DFT results

Task: estimate the rev-vdW-DF2 result for N adatom on the Rh(111) surface with an initial Cl areal density of 6.0 nm⁻² (1.01 nm² of surface per periodic cell).
Answer: total net Bader charge summed over the adsorbate atoms -0.64 e, work function shift upon adsorption 0.17 eV and upper end of the adsorbate's harmonic vibrational spectrum 548 1/cm

Task: estimate the rev-vdW-DF2 result for Ni(EtCp)2 adsorbed on Al/Ni-terminated NiAl(110) precovered with 7.3 CH3 per nm² (1.64 nm² of surface per periodic cell).
Answer: total net Bader charge summed over the adsorbate atoms 0.13 e, work function shift upon adsorption -0.56 eV and upper end of the adsorbate's harmonic vibrational spectrum 3152 1/cm

Q: What does rev-vdW-DF2 give for SiH3SiH2SiH2 adsorbed on Si-terminated NbSi2(10-12) precovered with 9.1 Cl per nm² (1.53 nm² cell) (remark: the surface itself rearranges; the layer rearranges into a higher form than its reference, and a lower one may exist; the layer has a lower arrangement that the search missed; the search may have missed a lower arrangement of the layer; may include a further rebuilding of the surface)?
A: The total net Bader charge summed over the adsorbate atoms is 0.29 e, the work function shift upon adsorption is -0.11 eV and the upper end of the adsorbate's harmonic vibrational spectrum is 2174 1/cm.

Q: What does rev-vdW-DF2 give for CH2CHCH adsorbed on Ni-terminated δ-Ni2Si(100) (axes b < a < c) precovered with 11.5 Si per nm² (1.05 nm² cell) (remark: the surface itself rearranges)?
A: The total net Bader charge summed over the adsorbate atoms is -1.26 e, the work function shift upon adsorption is -0.23 eV and the upper end of the adsorbate's harmonic vibrational spectrum is 3028 1/cm.

Q: What does rev-vdW-DF2 give for Ni(CH2CHCH2)2 adsorbed on Ni/Si-terminated NiSi(111) precovered with 7.8 Ni per nm² (1.16 nm² cell) (remark: an adsorbed state may be short-lived)?
A: The total net Bader charge summed over the adsorbate atoms is -0.57 e, the work function shift upon adsorption is -0.79 eV and the upper end of the adsorbate's harmonic vibrational spectrum is 3059 1/cm.

Q: What does rev-vdW-DF2 give for H2 adsorbed on Si-terminated Mo3Si(110) precovered with 8.9 Cl per nm² (1.35 nm² of surface per periodic cell)?
A: The total net Bader charge summed over the adsorbate atoms is 0.00 e, the work function shift upon adsorption is 0.00 eV and the upper end of the adsorbate's harmonic vibrational spectrum is 4284 1/cm.

Task: estimate the rev-vdW-DF2 result for IrCl3* on Si-terminated IrSi(011) (b < a < c) at a preadsorbed Ir coverage of 19.1 nm⁻² (1.57 nm² of surface per periodic cell) (remark: the surface itself rearranges; an adsorbed state may be short-lived; it may split as it lands).
Answer: total net Bader charge summed over the adsorbate atoms -0.70 e, work function shift upon adsorption 0.01 eV and upper end of the adsorbate's harmonic vibrational spectrum 273 1/cm

Q: What does rev-vdW-DF2 give for PF adsorbed on Al/Ru-terminated RuAl(110)?
A: The total net Bader charge summed over the adsorbate atoms is -0.32 e, the work function shift on adsorption at 1 adsorbate per 1.01 nm² is 0.28 eV and the upper end of the adsorbate's harmonic vibrational spectrum is 706 1/cm.

Task: estimate the r2SCAN+rVV10 result for RuCp2 adsorbed on bare Ni(111) (coverage 1.20 per nm², intact) (remark: partly dissociated, with a bond stretched by over 18%; at best metastable, as a reacted form is lower in r2SCAN+rVV10).
Answer: q_ads (Bader, net) -0.38 e, Δφ upon adsorption -1.67 eV and absolute value of the Hirshfeld magnetic moment on the adsorbate 0.00 μ_B

Task: estimate the rev-vdW-DF2 result for MoHCp adsorbed on Si-terminated Mo5Si3(110).
Answer: total net Bader charge summed over the adsorbate atoms 0.08 e, work function shift on adsorption at 1 adsorbate per 1.01 nm² -0.70 eV and upper end of the adsorbate's harmonic vibrational spectrum 3159 1/cm

Task: estimate the rev-vdW-DF2 result for HCl adsorbed on Si-terminated TaSi2(10-12) precovered with 9.2 Cl per nm² (1.53 nm² of surface per periodic cell) (remark: the surface itself rearranges; the layer has a lower arrangement that the search missed; may include a further rebuilding of the surface; the layer is metastable).
Answer: total net Bader charge summed over the adsorbate atoms -0.01 e, work function shift upon adsorption 0.16 eV and upper end of the adsorbate's harmonic vibrational spectrum 2723 1/cm

Q: What does rev-vdW-DF2 give for SiH3CH3 adsorbed on Si-terminated PtSi(011) (axes b < a < c) precovered with 3.8 CH3 per nm² (1.58 nm² cell)?
A: The total net Bader charge summed over the adsorbate atoms is -0.02 e, the work function shift upon adsorption is 0.06 eV and the upper end of the adsorbate's harmonic vibrational spectrum is 3020 1/cm.

Q: What does rev-vdW-DF2 give for H-precovered (19.2 nm⁻²), Al-terminated θ-CuAl2(001) with adsorbed CuCl (1.46 nm² of surface per periodic cell)?
A: The total net Bader charge summed over the adsorbate atoms is -0.59 e, the work function shift upon adsorption is -0.23 eV and the upper end of the adsorbate's harmonic vibrational spectrum is 286 1/cm.

Task: estimate the rev-vdW-DF2 result for H2O adsorbed on Mo(110) precovered with 8.9 Cl per nm² (1.12 nm² cell).
Answer: total net Bader charge summed over the adsorbate atoms -0.01 e, work function shift upon adsorption -0.20 eV and upper end of the adsorbate's harmonic vibrational spectrum 3751 1/cm

Q: What does r2SCAN+rVV10 give for iPrOH adsorbed on Si(111), with one CH3 on each top Si atom (undissociated, 0.87 molecules/nm²)?
A: The q_ads (Bader, net) is -0.01 e and the VL shift upon adsorption is 0.05 eV.

Q: What does rev-vdW-DF2 give for atomic Cl adsorbed on Ru/Si-terminated CsCl-type RuSi(110) precovered with 3.1 PF3 per nm² (0.97 nm² of surface per periodic cell)?
A: The total net Bader charge summed over the adsorbate atoms is -0.56 e, the work function shift upon adsorption is 0.09 eV and the upper end of the adsorbate's harmonic vibrational spectrum is 221 1/cm.

Task: estimate the r2SCAN+rVV10 result for CF2 adsorbed on GaN(0001), with three Cl for every four top Ga atoms (coverage 0.95 per nm², intact) (remark: the slab has an unscreened polarization field; a bond of the surface opens).
Answer: q_ads (Bader, net) -0.24 e and VL shift upon adsorption -0.02 eV

Task: estimate the r2SCAN+rVV10 result for CF adsorbed on bare monoclinic HfO2(-111) (coverage 0.76 per nm², intact) (remark: at best metastable, as a reacted form is lower in r2SCAN+rVV10; a bond of the surface opens).
Answer: q_ads (Bader, net) -0.01 e, VL shift upon adsorption 0.33 eV and absolute value of the Hirshfeld magnetic moment on the adsorbate 0.64 μ_B

Task: estimate the rev-vdW-DF2 result for CH3C(CH3)N adsorbed on Al-terminated Ni2Al3(10-11).
Answer: total net Bader charge summed over the adsorbate atoms -2.33 e, work function shift on adsorption at 1 adsorbate per 1.21 nm² -0.20 eV and upper end of the adsorbate's harmonic vibrational spectrum 2988 1/cm

Q: What does r2SCAN+rVV10 give for ZrCl4 on β-Si3N4(0001) with 6.0 Cl and 6.0 NH per nm² (undissociated, 0.67 molecules/nm²)?
A: The q_ads (Bader, net) is 0.01 e and the VL shift upon adsorption is 0.03 eV.

Q: What does r2SCAN+rVV10 give for O2 adsorbate on Cl-modified α-cristobalite SiO2(101) (Cl: 4.9 nm⁻²) (undissociated, 0.61 molecules/nm²)?
A: The q_ads (Bader, net) is -0.01 e, the VL shift upon adsorption is -0.01 eV and the absolute value of the Hirshfeld magnetic moment on the adsorbate is 1.97 μ_B.

Q: What does rev-vdW-DF2 give for CHCHCCHCH adsorbed on Ir(100)?
A: The total net Bader charge summed over the adsorbate atoms is -0.58 e, the work function shift on adsorption at 1 adsorbate per 1.19 nm² is -0.77 eV and the upper end of the adsorbate's harmonic vibrational spectrum is 3022 1/cm.

Q: What does rev-vdW-DF2 give for SiBr2CH3 adsorbed on Si-terminated hexagonal MoSi2(10-11) (remark: some starts fell apart, so it may be short-lived)?
A: The total net Bader charge summed over the adsorbate atoms is -0.03 e, the work function shift on adsorption at 1 adsorbate per 1.07 nm² is -0.08 eV and the upper end of the adsorbate's harmonic vibrational spectrum is 3033 1/cm.

Q: What does r2SCAN+rVV10 give for RuCp2/Pt(111) (clean surface) (undissociated, 0.94 molecules/nm²) (remark: the program warned about an electronic state; partly dissociated, with a bond stretched by over 18%)?
A: The q_ads (Bader, net) is 0.51 e and the Δφ upon adsorption is -1.86 eV.